| formula | space group | system | theory | remark | result |
|---|---|---|---|---|---|
| Sr2FeAs2O6 | C2/m | neutral O vacancy (3-fold site), 33-atom cell | HISS | doubtful | computed widest gap near the Fermi level 2.930 eV |
| In₂PBi | I4̄2d | (110) face, slab thickness = 6.7 Å | HISS+SOC | - | computed smallest direct gap 0.908 eV |
| V₄Mo | R3̄m | (0001) face, slab thickness = 13.0 Å | DFT (r2SCAN) | - | mean distance to the nearest neighbour 2.492 Å; distance between the film's outermost nuclei 11.59 Å; shortest distance between two atoms 2.348 Å |
| Ba₂Pt₃Ga | Pmm2 | Vac_Pt× (next to 3 Pt), simulation box of 24 atoms | DFT (PBEsol) | - | density of states within about 0.4 eV of the Fermi level 0.470 states/eV per atom |
| Ag₂CdSiSeTe₃ | Cm | - | hybrid DFT (HSE06) | - | mean electron mass 0.12 electron masses |
| Fr₂ZnF₄ | I4/mmm | Cl_F (next to 1 Zn), 1-in-20 replacement | hybrid DFT (HSE06) | doubtful: it includes the strain energy of another functional's geometry | substitution energy 2.00 eV |
| Sc₄Pt₂AuAg | R3̄m | (112̄0) face, slab thickness = 7.0 Å | hybrid DFT (HSE06) | doubtful: it includes the strain energy of another functional's geometry | surface energy 1.21 J/m² |
| TaSn3S2Se6 | P2/m | sheet, 1 layer | r2SCAN+D3(BJ) | - | energy of formation -0.49 eV per atom |
| Ca₂MgCu₂ | P3̄m1 | - | r2SCAN+rVV10 | - | density of states within about 0.4 eV of the Fermi level 0.635 states/eV per atom |
| AgCuS6 | C2/m | - | DFT-LDA | doubtful: it includes the strain energy of another functional's geometry | energy of formation -0.09 eV per atom |
| Mo₄Cr₅ | I4/mmm | - | DFT (r2SCAN) | - | lattice constant a 8.957 Å; lattice constant c 2.999 Å; density 8.884 g/cm³; mean distance to the nearest neighbour 2.540 Å; shortest distance between two atoms 2.539 Å |
| TaRuGe | P6̄m2 | - | GAM | - | energy of formation -0.45 eV per atom |